crystal	case	functional	remark	mixing energy relative to isostructural Sb2S3 and Sb2Se3 sheets [meV atom⁻¹]
Sb4SeS5	atomically thin sheet	PET-OMAD-S (machine-learned potential)	doubtful: the cell and its end members may not have kept one structure	2.642
Sb2Se2S	sheet	MACE-MPA-0 (machine-learned potential)	doubtful: the cell and its end members may not have kept one structure	2.909
Sb2SeS2	atomically thin sheet	DFT (PBE)	-	2.064